1. amorphous SiO$_{2}$ surface bearing 4.1 OH groups per nm², reaction [C6H4N3]* + HfCl4 → Cl* + [C6H4N3]HfCl3 at a full inhibitor layer of benzotriazole (bound by benzotriazole + OH* → C6H4N3* + H2O; 2.1 per nm²), less one molecule per cell,, in-plane cell area 1.45 nm²: r2SCAN+rVV10 (remark: not checked against measurements; an unconfirmed saddle; one patch of a glass that a learned potential made; the reference layer relaxed to a lower form; the slab has a lower form) apparent activation energy relative to the separated reactants 0.24 eV, energy barrier with respect to the adsorbed state 1.69 eV
2. NH$_{2}$/NH-terminated amorphous Si$_{3}$N$_{4}$ (4.3 NH$_{2}$/nm², 4.3 NH/nm²), reaction [C2H3O2]* + Mo(MeCp)(CO)2(NO) → [C2H3O2]Mo(MeCp)(CO)(NO)* + CO (Mo(MeCp)(CO)2(NO) = dicarbonyl(methylcyclopentadienyl)(nitrosyl)molybdenum) at a full inhibitor layer of acetic acid (bound by AcOH + NH2* → C2H3O2* + NH3; 4.3 per nm²), in-plane cell area 1.16 nm²: optB88-vdW//r2SCAN+rVV10 (remark: not checked against measurements; an unconfirmed saddle; its edge-sharing tetrahedra may be unusually reactive; one patch of a glass that a learned potential made; the slab has a lower form) apparent activation energy relative to the separated reactants 0.86 eV, energy barrier with respect to the adsorbed state 1.93 eV
3. bare Ru(0001), reaction [C6H5N]H* + Ru(EtCp)(dmpd) → [C6H5N]Ru(EtCp)* + Hdmpd (Ru(EtCp)(dmpd) = (2,4-dimethylpentadienyl)(ethylcyclopentadienyl)ruthenium) at a full inhibitor layer of aniline (bound by aniline → C6H6N* + ½ H2; 1.9 per nm²), 1.57 nm² cell: rev-vdW-DF2//r2SCAN+rVV10 (remark: not checked against measurements) apparent activation energy relative to the separated reactants 1.18 eV, energy barrier with respect to the adsorbed state 2.08 eV, reaction energy from the separated reactants to the adsorbed products 0.67 eV, ΔE$_{rxn}$ (separated reactants → separated products) -0.87 eV